* monoclinic ordered Sn₀.₃₇₅Ge₀.₆₂₅ [Cm], +3% biaxial (001) strain at constant perpendicular cell length: MACE-MPA-0 (machine-learned potential) wavenumber of the lowest-lying optical phonon at the Brillouin zone centre (negative if imaginary) 46.51 cm⁻¹
* monoclinic SrPdZnGa [Cm]: DFT (r2SCAN) lattice constant a 7.584 Å, b 4.379 Å, lattice constant c 6.042 Å, volumetric mass density 5.997 g/cc, avg. NN distance r_NN 2.714 Å, mean Pd–neighbor distance (6 nearest neighbors) 2.602 Å